DFT results

gas-phase silylation Mo(CH2CHCH2)Cp(CO)2 + SiH2Cl2 → Mo(SiHCl2)Cp(CO)2 + CH3CHCH2 by ωB97X-D3(BJ) (remark: an atom bridges the metal and another atom in the product) -> length of the new molybdenum–silicon bond in the first reaction product 2.28 Å, Mayer bond order of the new Mo-Si bond in the first product 1.17, partial atomic charge (Hirshfeld) on Mo in product 1 0.24 e
silylation channel of the gas-phase MoI₄ + SiHCl₃ reaction leading to Mo(SiCl₃)I₃ + HI by ωB97X-D3(BJ) -> length of the new molybdenum–silicon bond in the first reaction product 2.43 Å, Mayer bond order of the new Mo-Si bond in the first product 1.00, partial atomic charge (Hirshfeld) on Mo in product 1 0.30 e, length of the new hydrogen–iodine bond in the second reaction product 1.61 Å, Mayer bond order of the new H-I bond in the second product 0.99